Computed values

## 4-cation-layer rutile (P42/mnm) TiO2(110) slab in vacuum, 2×1 cell, with 1 × (O replaced by 2 F) on each face per 38 Å² cell
HSE06 on r2SCAN+rVV10 geometries results
remark: this method missed its lab check; the k-mesh can miss a band edge
IE from the bulk valence band edge (two-face mean): 8.85 eV

## a free-standing (111) film of 5 cation layers cut from monoclinic (P21/c) ZrO2, at +1.5% biaxial strain, bare
r2SCAN+rVV10 results
remark: the same calculation in HSE06 missed its lab check; the k-mesh can miss a band edge
IE from the bulk valence band edge (two-face mean): 7.08 eV

## polar o-phase (Pca21) Hf0.5Zr0.5O2 (101) film with 8 layers of metal ions and vacuum on both sides, [001] polar axis, Hf and Zr on alternating atomic planes, pristine surfaces
r2SCAN+rVV10 results
remark: not checked against measurements; the k-mesh can miss a band edge
ionization energy I at the face with positive polarization charge: 4.57 eV
IP on the negative side of the polarization: 6.70 eV
electron affinity (EA) on the face with positive polarisation charge: 1.83 eV
electron affinity χ of the negatively poled surface: 3.96 eV
computed band gap E_g (counting any surface states): 2.74 eV

## isolated slab with 8 metal-atom layers built from bulk P21/c HfO2 in the (110) orientation, F substituted for O at 2 F per O, 2 O replaced per 38 Å² on each face
one-shot HSE06 on r2SCAN+rVV10 orbitals and geometries results
remark: not checked against measurements; the k-mesh can miss a band edge
VBM depth below the mean vacuum level of the two faces: 10.62 eV
electron affinity χ (two-surface average): 4.61 eV
computed band gap E_g (counting any surface states): 6.01 eV